Computed values

LAK on r2SCAN geometries gives an O atom (neighbours Ga at 1.89 Å (which has 4 O), Ga at 1.90 Å (4 O), Ga at 1.96 Å (3 O); 2.48 Å from the defect) at an O vacancy holding one H (charge 0; as H on metal; the missing O was bonded to 1 In, 1 Ga and 1 Zn; nearest metals Ga at 1.8 Å, Zn at 2.2 Å, In at 2.5 Å, Zn at 3.2 Å and Ga at 3.2 Å) in amorphous oxide with a metal composition of In:Ga:Zn = 1:2:1 (remark: not checked against measurements; a learned potential made the glass; this form is never the stable one in HSE06) an isotropic ¹⁷O hyperfine coupling of -113 MHz, a principal ¹⁷O hyperfine value (smallest in size) of -101 MHz, a principal ¹⁷O hyperfine value (middle in size) of -101 MHz and a principal ¹⁷O hyperfine value (largest in size) of -136 MHz. HSE06 on r2SCAN geometries predicts that an O atom (bonded to 1 In and 3 Zn at 1.95 to 2.29 Å) in amorphous In-Ga-Zn oxide (In:Ga:Zn = 5:1:6) (defect-free, quenched sample 5) (remark: such values missed their lab check; a learned potential made the glass) has a quadrupole coupling C_Q of ¹⁷O of 4.00 MHz. RPBE on r2SCAN+rVV10 geometries predicts that one Ta atom adsorbed on 4% biaxially tensile-strained free-standing pristine monolayer 1H-MoS$_2$ (remark: not checked against measurements; the highest hop lies on one face, not in the crossing; assumes that the spin changes freely) has a barrier to pass through the sheet from its deepest site of 2.64 eV. r2SCAN+rVV10 gives F2 adsorbed on fluorinated anatase TiO2(101), with 5.2 terminal F and 5.2 bridging F per nm² (coverage 0.86 per nm², intact) (remark: at best metastable, as a reacted form is lower in r2SCAN+rVV10) a shortest nonbonded distance from adsorbate F to surface Ti of 3.58 Å and a largest change in F-F bond length on adsorption of 0.001 Å. HSE06 ΔSCF on r2SCAN+rVV10 geometries predicts that an N atom (bonded to 2 C and Hf; one of 2 alike) of intact adsorbed Hf(NMe2)4 on bare monoclinic HfO2(001) (coverage 0.95 per nm²) (remark: not checked against measurements; the surface is metastable, as it has a lower form; partly dissociated, with a bond stretched by over 18%; includes a rearrangement of the slab) has a core-level N 1s binding-energy shift (relative to N bonded to 2 C and Hf in gaseous Hf(NMe2)4) of -0.27 eV. LC-ωPBE-D3(BJ)/SMD//B3LYP-D4 gives Si-Si bond scission by HF(aq) in SiF$_3$-Si(SiH$_3$)$_2$GeH$_3$ (a molecular model of SiGe) (explicit solvation by 3 further H2O, 1 mol dm⁻³ etchant, by an associative mechanism) (remark: this method missed its lab check; in ωB97M-V/SMD it lies below a neighboring minimum, so is no barrier from that side) a Gibbs energy of the first transition state relative to the separated reactants (Si-F forms and H transfer, 25 °C) of 28.2 kJ/mol. r2SCAN on HSE06 geometries gives the point defect Au$_{\mathrm{C}}$ in diamond (C) (charge +2, spin 1/2, about C3v symmetry, nucleus: Au with 7 C at 1.89 to 2.54 Å, part of the defect, 1.89 Å from the atom with the most spin) (remark: transition-metal guests' couplings missed their lab check; the orbital term is left out, and may be large) an isotropic ¹⁹⁷Au hyperfine coupling a of -48.9 MHz and an axial ¹⁹⁷Au hyperfine coupling b (A∥ = a + 2b) of 37.0 MHz. r2SCAN+rVV10 predicts that the band of the C-C stretch of CH3 bonded to C (mixed with the rock of CH3 bonded to C; the higher in wavenumber of 2 such; one mode per cell) at the reacting site after the step Si-H* + Hf(NEtMe)4 → Si-NEtMe* + HfH(NEtMe)3 on H–Si(100)(2×1) with one Si–H bond per dimer atom (1.2 nm² supercell) (remark: the product may have lower forms) has a harmonic wavenumber of 1076 cm-1. DFT-r2SCAN predicts that an In atom (bonded to 6 O; 3.62 Å from the defect) at interstitial H (charge -1; as H on metal; nearest metals In at 1.8 Å, In at 3.1 Å, In at 3.4 Å, In at 3.5 Å and In at 3.5 Å) in amorphous oxide with a metal composition of In:Ga:Zn = 4:1:1 (remark: not checked against measurements; a learned potential made the glass; usually not the lowest form at this charge; without the cell's charged background, about 0.2 eV higher per unit of positive charge; with the core hole its sign may differ) has an initial-state In 1s binding-energy shift (relative to its element's mean in the defect-free film) of 0.11 eV and an initial-state In 1s binding-energy shift (relative to the same atom without the defect) of 0.00 eV. TASK on r2SCAN geometries predicts that ZnSe (F-43m) with Al on 3.12% of the Zn sites (6.9×10²⁰ cm⁻³) (periodic array of neutral dopants, at the undoped r2SCAN lattice, no spin-orbit coupling) (remark: the same calculation in HSE06 missed its lab check) has a rise of the absorption edge (undoped host with as many electrons in rigid bands) of 1.156 eV, an optical effective mass (undoped host with as many electrons in rigid bands) of 0.412 m_e and a unscreened plasma energy (undoped host with as many electrons in rigid bands) of 1.52 eV. r2SCAN on r2SCAN+rVV10 geometries predicts that a surface Al atom (bonded to 8 Al, and to O of the adsorbate; level with the adsorbate-free surface's top heavy atom; one of 2 alike) beside reacted dicobalt hexacarbonyl tert-butylacetylene (rearranged) on bare Al(111) (coverage 0.91 per nm²) (remark: other products may be lower) has a Bader charge of Al (ground state) of 0.56 e and a Bader charge of Al (with the core hole, counting its charge) of -0.74 e. r2SCAN on HSE06 geometries gives the point defect Mn$_{\mathrm{Zr}}$ in monoclinic ZrO$_2$ (charge -1, spin 2, about C1 symmetry, nucleus: Zr with 7 O at 2.05 to 2.28 Å, 3.13 Å from the atom with the most spin) (remark: not checked against measurements) a quadrupole coupling eQVzz/h of ⁹¹Zr of -24.1 MHz. RPBE gives a single Zn adatom on Mo(110) (unreacted with the surface) (remark: the same calculation in r2SCAN+rVV10 missed its lab check) a binding energy against the free atom (positive if bound) of 1.13 eV. r2SCAN (VASP) predicts that Li interstitial at the (111) coherent twin boundary in BAs (F-43m) (rotation-type twin boundary, +1 charge state, with respect to its preferred bulk site on the energetically favored side of the polar interface) (remark: not checked against measurements; uncertain by about 0.005 eV from the potential step across the fault) has a site energy (8.0 Å from the fault's middle towards the anion face, beside 4 As and 6 B) of 0.870 eV. r2SCAN+rVV10 gives the band of the bend of NH bonded to C and two Co (mixed with the bend of CH bonded to two C; the highest in wavenumber of 3 such; one mode per cell) at the reacting site after the step aniline → NHPh* + H* (aniline dissociates at a bond to H) on pristine Co(0001) (0.8 nm² supercell) (remark: not checked against measurements; the product may have lower forms) an infrared intensity (per cell, field normal to the surface) of 0.5 km/mol. optB88-vdW//rev-vdW-DF2 gives the reaction Ir(cod)(Cp)* → Ir(Cp)* + cod* on Ir(111) precovered with 7.4 O per nm² (1.61 nm² cell, cod: 1,5-cyclooctadiene) (remark: the same calculation in rev-vdW-DF2 missed its lab check on clean surfaces' barriers; DFT didn't follow the whole path; the clean surface's value is doubtful) an energy of the transition state less that on the clean surface, both relative to the gas of -0.91 eV.